First-principles data

1. LiLa2AuO2Te2 in P-4m2: DFT (PBEsol) (remark: doubtful) static k value 20.7
2. ScHfMo4 in F-43m, no. 216, P = 5 GPa: hybrid DFT (HSE06) electronic density of states near the Fermi level (within about 0.2 eV) 0.575 states/eV per atom
3. NaLiScMnSe4 in P2/m, no. 10: hybrid DFT (HSE06) formation energy -1.34 eV/atom
4. K2NaIrH6 in Fm-3m, no. 225, +0.8% equibiaxial strain in (110): DFT (r2SCAN) volume 13.1 Å^3/atom